{"formula": "rhombohedral BiFeO3", "sg": "R3c", "xc": "DFT-LDA", "computed E_g^dir [eV]": 0.969}